- 6-atom copper cluster adsorbed on the hydrogen-passivated Si₀.₅Ge₀.₅(100)-(2×1) surface (one H on every dimer atom): r2SCAN+rVV10 (remark: this method missed its lab check; reactions weren't searched for, so a lower one may exist) energy of the surface-bond-breaking configuration relative to the lowest-energy intact configuration -1.97 eV
- Mo_3 supported on the 0.25 ML (2×2) phase of hcp-bound O on Ru(0001): r2SCAN+rVV10 (remark: the slab's magnetism may be an artefact; this method missed its lab check; reactions weren't searched for, so a lower one may exist) energy of the surface-bond-breaking configuration relative to the lowest-energy intact configuration -4.89 eV
- supported Ru cluster of 3 atoms on α-SiO₂(101) (cristobalite) with 4.9 single SiOH/nm²: r2SCAN+rVV10 (remark: this method missed its lab check; reactions weren't searched for, so a lower one may exist) energy of the surface-bond-breaking configuration relative to the lowest-energy intact configuration -1.09 eV
- Mo_3/1T-SnS₂ (monolayer): r2SCAN+rVV10 (remark: this method missed its lab check; reactions weren't searched for, so a lower one may exist) energy of the surface-bond-breaking configuration relative to the lowest-energy intact configuration -4.45 eV
- Ir_5 on TiN(111) whose next N layer is fully replaced by O: r2SCAN+rVV10 (remark: an idealized termination; this method missed its lab check; reactions weren't searched for, so a lower one may exist) energy of the surface-bond-breaking configuration relative to the lowest-energy intact configuration -1.11 eV
- 6-atom Ir nanocluster on the clean (101̄0) face of wurtzite-type ZnO: r2SCAN+rVV10 (remark: this method missed its lab check; reactions weren't searched for, so a lower one may exist) energy of the surface-bond-breaking configuration relative to the lowest-energy intact configuration -1.59 eV
- Cu5 supported on H-capped Si(111), with a single H atom per top-layer Si atom: r2SCAN+rVV10 (remark: this method missed its lab check; reactions weren't searched for, so a lower one may exist) energy of the surface-bond-breaking configuration relative to the lowest-energy intact configuration -1.28 eV
- RuO₂(110)-supported Ru_2 cluster (bare support): DFT (PBEsol) (remark: the slab's magnetism may be an artefact; the same calculation in r2SCAN+rVV10 missed its lab check; reactions weren't searched for, so a lower one may exist) energy of the surface-bond-breaking configuration relative to the lowest-energy intact configuration -0.65 eV